According to PET-MAD, on structures that it relaxed and DFT didn't, the RuW5N6(110) surface (space group I4/mmm) (remark: on the RuW3N2 side of (110), next to Ru) has an E_a(CH4(g) dissociative adsorption, MLIP//MLIP) of 0.16 eV, a MLIP activation barrier E_a for dissociation of adsorbed CH4 at MLIP-optimized geometries of 0.48 eV and a CH4 dissociation TS energy from a machine-learning potential on structures it optimized of 0.16 eV. At the r2SCAN+rVV10 level, CsLiSn2 (space group P-1) shows a ρ of 4.40 g/cm^3, an energy above the lowest-energy combination of other phases of 58 meV/atom and a cohesion energy of 2.68 eV atom⁻¹.